First-principles data

Y2Ir3AuGa4 in #115; r²SCAN; main component Vzz of the EFG tensor at Au 18.5 ×10²¹ V/m²; electric field gradient asymmetry η at the gold nucleus 0.00; magnitude of e²qQ/h at the Au site 245 MHz; max. NQR freq. (Au) 122 MHz